When CuHg₂BSe₃S [P1] is calculated with PET-MAD-S 1.6+D3(BJ) (machine-learned potential), the energy of mixing from CuHg2BS4 and CuHg2BSe4 in the I-4 structure is 1.800 meV/atom.

We ran vdW-DF-cx on CuHg2BSe2S2 [P1] (remark: doubtful: it includes the strain energy of another functional's geometry) and found that its energy of mixing from CuHg2BS4 and CuHg2BSe4 in the I-4 structure is -4.092 meV/atom.